crystal; case; theory; remark; result
an O vacancy near the interface of amorphous La2O3 on amorphous SiO2; 0.1 Å into the amorphous SiO2 from interface 2, at a site bonded to 2 La + 1 Si; HSE06; "one site in one model; this method missed its lab check"; isotropic 29Si hyperfine parameter at the most spin-polarized atom in charge state +1 -822.1 MHz
B on Si's site with added H near the interface of SiO2 on Si(001); 0.6 Å into the Si from interface 1; HSE06; "one site in one model; this method missed its lab check"; isotropic 29Si hyperfine parameter at the most spin-polarized atom in charge state -1 -237.8 MHz
Ge vacancy near the SiO2/strained Si0.75Ge0.25(001) interface (in-plane lattice parameter of Si); 6.1 Å from interface 2 on the Si0.75Ge0.25 side, at a site with 1 Ge and 3 Si nearest neighbours; HSE06; "one site in one model; this method missed its lab check"; isotropic 29Si hyperfine parameter at the most spin-polarized atom in charge state +1 -275.3 MHz
a C vacancy near the interface of Al2O3 on 4H-SiC(0001); 5.9 Å into the 4H-SiC from interface 2, the C face, (000-1), of 4H-SiC against Al2O3, at a site bonded to 4 Si; HSE06; "one site in one model; this method missed its lab check"; isotropic 29Si hyperfine parameter at the most spin-polarized atom in charge state -1 -319.4 MHz
near-interface nitrogen vacancy in a-Al2O3/a-Si3N4; d = 5.2 Å from interface 2 into a-Si3N4, local coordination 3 × Si; HSE06; "one site in one model; this method missed its lab check"; isotropic 29Si hyperfine parameter at the most spin-polarized atom in charge state 0 -662.1 MHz
vacant O site near the interface between SiO2 and relaxed Si0.25Ge0.75(001); d = 1.5 Å from interface 1 into a-SiO2, local coordination 2 × Si; HSE06; "one site in one model; this method missed its lab check"; isotropic 29Si hyperfine parameter at the most spin-polarized atom in charge state +1 -275.8 MHz
H interstitial near the interface of SiO2 on the (0001) and (000-1) faces of 4H-SiC, model 3; 2.3 Å into the 4H-SiC from interface 2, the C face, (000-1), of 4H-SiC against SiO2, bonded to 1 C at charge +1, bonded to 3 Si at charge -1; HSE06; "one site in one model; this method missed its lab check"; isotropic 29Si hyperfine parameter at the most spin-polarized atom in charge state 0 -443.1 MHz